When the band of the bend of OH bonded to Hf and Si (mixed with the Hf-O stretch of OH bonded to Hf; the lower in wavenumber of 2 such; one mode per cell) at the reacting site after the step Hf-O-H* + InMe3 → Hf-O-InMe2* + CH4 (earlier: HfCl4 binds at O-H and loses Cl as HCl, then H2O replaces the grafted group's Cl with OH, releasing HCl (three times)) on α-cristobalite SiO2(101) slab bearing 4.9 single silanols (≡Si-OH) per square nanometer of surface (1.6 nm² surface cell) is calculated with r²SCAN+rVV10 (remark: the product may have lower forms; less sure, as it couples to atoms that were held), the weight of the assigned motion in the band is 45 %.